| Compound | Space group | Case | Method | Remark | E_surf [J/m²] |
|---|---|---|---|---|---|
| Rh3Ni | Pm-3m | (111) surface, 8.6 Å film | DFT (r2SCAN) | doubtful: it includes the strain energy of another functional's geometry | 2.04 |
| gallium(II) sulfide (010) | Pnnm, #58 | 9.3 Å thick film | AM05 | doubtful: it includes the strain energy of another functional's geometry | 0.97 |